{"formula": "Rb2SrZn2Se2S2", "sg": "Cm", "xc": "LDA", "orientationally averaged effective hole mass (harmonic average) [mₑ]": 0.863}
{"formula": "AgCdF6La", "sg": "P-6", "xc": "HSE06", "remark": "doubtful", "orientationally averaged effective hole mass (harmonic average) [mₑ]": 8.776}
{"formula": "I6Pb5S2", "sg": "C2/m", "case": "2D form, 2 layers", "xc": "rVV10", "orientationally averaged effective hole mass (harmonic average) [mₑ]": 1.070}
{"formula": "Cl6InK4Tl", "sg": "C2/m", "xc": "PBEsol", "remark": "doubtful", "orientationally averaged effective hole mass (harmonic average) [mₑ]": 1.023}
{"formula": "Cd2F5K", "sg": "Immm", "xc": "r²SCAN+D3(BJ)-ATM", "remark": "doubtful", "orientationally averaged effective hole mass (harmonic average) [mₑ]": 6.550}
{"formula": "AgAlSiTe3Se", "sg": "P1", "xc": "r²SCAN", "remark": "doubtful", "orientationally averaged effective hole mass (harmonic average) [mₑ]": 1.129}
{"formula": "As2CuK2Rb3", "sg": "R-3m", "xc": "HISS", "remark": "doubtful", "orientationally averaged effective hole mass (harmonic average) [mₑ]": 1.346}
{"formula": "Mg5SSe3Te", "sg": "Cm", "xc": "r²SCAN", "orientationally averaged effective hole mass (harmonic average) [mₑ]": 0.715, "enthalpy of mixing ΔH_mix from the I4/m end members Mg5Se4Te and Mg5S4Te [meV per atom]": 3.608}